Calculated properties

Al₃Hf (No. 139), free-standing wire, 0.79 nm across and running along [110],, D0₂₂ phase, 16 atoms per 1D unit cell, Al₁₂Hf₄ by RPBE on rescaled r²SCAN geometries (remark: run without spin, though it may be magnetic) => density of states at the Fermi level 0.509 states/(eV atom)